Simulation summary

Formula; Space group; Case; Method; Ionization potential [eV]
CdZn3S4; Cm; (010) surface, 9.6 Å film; r2SCAN; 6.32
InClBr2; P1; sheet, 1 layer; r2SCAN+D3(BJ); 7.80
RbMnVBr₆; P312, no. 149; (11-20) surface, 13.3 Å thick; HSE06; 7.31
Ca₂MnI₆; -; neutral vacancy on the I sublattice (V_I) in a sheet, 36-atom supercell; HSE06; 2.94